According to DFT (r2SCAN), W at the Σ17 (530)[001] symmetric tilt grain boundary in bcc Mo (most stable site, one solute atom per 0.87 nm²) has a d$_{min}$(W-Mo) at the W solute of 2.67 angstrom, a net atomic charge of the W solute (Bader) of -0.16 e and a tungsten solute atomic volume from Voronoi analysis of 16.1 Å^3.
According to optB88-vdW//rev-vdW-DF2, the reaction CHOH* → HCO* + H* on Al/Ir-terminated IrAl(110) (remark: not checked against measurements) has a reaction energy E$_{rxn}$, non-interacting separate adsorbates of -0.68 eV.
According to r²SCAN on r²SCAN+rVV10 geometries, a C atom (bonded to H, O and 2 C; one of 2 alike) of gaseous bis(1-dimethylamino-2-propoxo)nickel (Ni(dmap)2) (gas phase, single molecule) has a Bader charge on C in the ground state of 0.68 e and a q$_{Bader}$(C) with the core hole (hole charge included) of -0.50 e.
At the one-shot HSE06 on r²SCAN+rVV10 orbitals and geometries level, a freestanding (101)-oriented HfO$_2$ thin film 4 cation layers thick, cut from the ferroelectric orthorhombic Pca2_1 phase ([001] polar axis, 1×2 in-plane supercell, 1 extra O²⁻ on the positive surface and 1 missing from the negative surface per 73 Å²) (remark: this method missed its lab check; it may have no barrier to the lower form; only metastable; the k-mesh can miss a band edge) shows an IE from the bulk valence band edge (P⁺ face) of 7.78 eV and an ionization energy from the bulk VBM at the negative polar surface of 7.80 eV.
At the DFT (r2SCAN) level, Si substituting for Al at the Σ3 (112)[1$\bar{1}$0] symmetric tilt grain boundary in CsCl-type NiAl (solute coverage of 1.24 nm⁻²) (remark: not checked against measurements) shows a segregation energy from the same sort of site in bulk NiAl (negative if bound) at the most stable site of -0.09 eV.
According to PBE0-D3(BJ)//ωB97X-D3(BJ), the gas-phase dissociative ionization e⁻ + TeEt2 → TeEt + C2H5⁺ + 2 e⁻ (remark: not checked against measurements) has a 0 K thermochemical threshold energy of 10.26 eV.
According to hybrid DFT (HSE06), K in an interstitial position (K$_{i}$) in h-BN (P6$_3$/mmc) (remark: a lower state may be missing; a further charge may be stable; this method missed its lab check) has a most positive thermodynamically stable charge state of 1 e and a lowest charge state that is stable of 0.00 e.
At the DFT (r2SCAN) level, an In atom (neighbours O at 2.11, 2.11, 2.20, 2.21, 2.27 and 2.38 Å; nearest metal In at 3.30 Å; 2.59 Å from the defect) at interstitial H (charge +1; as a hydroxyl; nearest metals In at 2.3 Å, In at 2.6 Å, Zn at 2.6 Å, In at 2.6 Å and In at 2.8 Å) in a-InGaZnO (In:Ga:Zn = 4:1:1) (remark: such values missed their lab check, which had only other elements; a learned potential made the glass) shows a ¹¹⁵In quadrupolar coupling constant C_Q of 112 MHz and a η (EFG) of 0.56.
According to ωB97M-V//ωB97X-D3(BJ), the gas-phase dissociation GeHEt3⁺ → GeEt3⁺ + H (remark: not checked against measurements) has a D(0 K) of 1.03 eV.
At the RPBE//r²SCAN+rVV10 level, the removal of one surface atom as TiF4(g) on initially bare TiN(100) after substitution of 2.8 N per nm², each by 3 F (surface unit cell of 0.71 nm²) (remark: not checked against measurements; a rebuilt layer, which a real surface needn't reach; an upper bound) shows an E$_{rem}$, lowest value among the sites found, any ligands sourced from the surface of 1.66 eV.
At the r²SCAN-D4//ωB97X-D3(BJ) level, gaseous (CF3)2CO (name: hexafluoroacetone) shows an adiabatic IP of 10.79 eV.
At the rev-vdW-DF2 level, the band of the symmetric Si-Cl stretch of Cl bonded to Si (one mode per cell) at the reacting site after the step O-H* + Si2Cl6 → O-Si(SiCl3)Cl2* + HCl (SiCl3 = trichlorosilyl) on amorphous SiO2 with 4.1 OH per nm² (1.5 nm² cell) (remark: such values missed their lab check in r2SCAN+rVV10; one small patch, and a learned potential made the glass; the product may have lower forms; less sure, as it couples to atoms that were held) shows a vibrational frequency in the harmonic approximation of 458 cm⁻¹.